DFT results

Task: estimate the revPBE+D3(BJ) result for tetragonal ZnO in P4₂/mnm (under biaxial strain of +3% in the (001) plane) (remark: doubtful).
Answer: ε_∞ (isotropic average) 4.789 and direction-averaged n(0) 2.188
Experimentally, unstrained ZnO (P63mc) has an electronic permittivity of 3.7 (optical frequencies). Experimentally, unstrained ZnO (zincite, P63mc) has a refractive index of 2.013 (at 589 nm).

Q: What does DFT-PBE give for trigonal Zn₃SSe₂ in P3m1 (remark: doubtful)?
A: The ε_∞ (isotropic average) is 6.887 and the direction-averaged n(0) is 2.624.

Q: What does DFT-PBE give for orthorhombic ordered Sn₀.₅Ge₀.₅O₂ in Cmmm (uniaxially strained by +0.75% along [010]) (remark: doubtful)?
A: The ε_∞ (isotropic average) is 4.902.

Q: What does DFT-PBEsol give for wurtzite MgTe in P63mc (+1% biaxial strain in the (0001) plane)?
A: The ε_∞ (isotropic average) is 5.568, the direction-averaged n(0) is 2.360 and the birefringence n_∥ − n_⊥ relative to the optic axis is 0.024.